* low-cristobalite SiO$_2$ (101) facet carrying trimethylsilyloxy groups at 2.4/nm² and OH at 2.4/nm², surface C atom (bonded to 3 H, and to Si of the adsorbate; 2.0 Å below the adsorbate-free surface's top heavy atom) beside reacted SiF2 (turned into CH3F2Si (with CH3 from the slab, on Si)), coverage 0.61 per nm²: r²SCAN ΔSCF on r²SCAN+rVV10 geometries (remark: its lab check passed, but had no case like this; one of several forms of this termination; other products may be lower) C 1s BE (vs. E$_{vac}$ of the adsorbate-free surface, one-point calibration to experiment) 288.99 eV
* amorphous HfO2 with 6.7 OH per nm², C atom (in a molecule with no bond to the surface; bonded to 3 C and Ru; one of 2 alike) of intact adsorbed Ru(EtCp)2, coverage 0.84 per nm²: PBEsol ΔSCF on r²SCAN+rVV10 geometries (remark: its lab check passed, but had no case like this; one small patch, and a learned potential made the glass) C 1s BE (vs. E$_{vac}$ of the adsorbate-free surface, one-point calibration to experiment) 289.39 eV
* hydroxylated ($\bar{1}$11) surface of monoclinic ZrO$_2$ with 4.5 bridging OH groups per nm², C atom (in C4H13N2Si; bonded to 3 H and N; one of 4 alike) of the adsorbed product of the step O-H* + SiH(NMe2)3 → O-SiH(NMe2)2* + HNMe2, coverage 0.75 per nm²: PBEsol ΔSCF on r²SCAN+rVV10 geometries (remark: its lab check passed, but had no case like this; the product may have lower forms) C 1s BE (vs. E$_{vac}$ of the adsorbate-free surface, one-point calibration to experiment) 290.76 eV